- A15 AuZr₃ (Pm-3n): PBEsol rise of the phonon-limited resistivity with temperature at 300 K 0.35 % per K
- orthorhombic InPb₂TlS₄ (Cmmm): HSE06 calculated least direct gap 1.17 eV
- monoclinic KP₇ (P2₁/m): HSE06 with spin-orbit coupling excess of the least direct gap over the band gap by HSE06 with spin-orbit coupling 0.05 eV, narrowing of HSE06's band gap by spin-orbit coupling 0.01 eV
- monoclinic InSb₂S₄Cl (C2/m): r2SCAN+rVV10 density-of-states mass of the electrons 1.00 mₑ, electron mass in the lightest direction 0.19 mₑ, electron mass in the heaviest direction 2.18 mₑ, electrons' distance to the next band at their edge 0.29 eV, density-of-states mass of the holes 2.04 mₑ, hole mass in the lightest direction 0.93 mₑ
- InSn2Ta3O10 (P4/mmm): r2SCAN electronic permittivity by r2SCAN 5.66
- orthorhombic VTlS₃ (Cmc2₁): HSE06 with spin-orbit coupling calculated band gap 0.18 eV
- cubic Pd₂MgLi (Fm-3m): r2SCAN volume 14.4 Å³/atom
- cubic NaSbO₃ (sodium metaantimonate) (Pm-3m): HSE06 magnetic moment 0.00 μB/atom
- LaRh2Ge2 (I4/mmm): PBEsol phonon-limited resistivity at 300 K along the best direction 14.89 μΩ cm, ratio of the highest to the lowest resistivity by direction 2.59, resistivity at 300 K of a square wire 8 nm wide 22.6 μΩ cm
- Be4AlAsSe4 (I-4): r2SCAN+rVV10 mass of the holes' large polaron 0.805 mₑ, Fröhlich coupling α of the holes 0.58, binding of the holes' large polaron 34.3 meV, mean energy of the longitudinal polar phonons 59 meV, static permittivity behind the polarons 8.5
- tetragonal InCuPt₂ (P4/mmm): phonons alone in r2SCAN, at 300 K mean free path of electrons at 300 K in r2SCAN 21.8 nm
- tetragonal MgCuTlTe₂ (I-4m2): r2SCAN+rVV10 formation energy -0.49 eV/atom
- orthorhombic CoTaP (Pnma), wavelength: 633, thickness: 10: r2SCAN, from the optical spectrum plasma energy of the free electrons 2.69 eV
- orthorhombic ordered Na₀.₅Li₁.₅Pb (Pnma): r2SCAN density 5.50 g/cm³, energy above competing phases 17 meV/atom, cohesive energy 2.25 eV/atom, states at Fermi level 0.21 per eV per atom
- orthorhombic YCaSi₂ (Amm2): PBEsol resistivity at 300 K 32.4 μΩ cm
- cubic Pb₂K₂O₃ (I2₁3): r2SCAN electronic permittivity 4.69, lowest optical vibration 56 cm⁻¹, highest vibration at Γ, with the longitudinal shift 618 cm⁻¹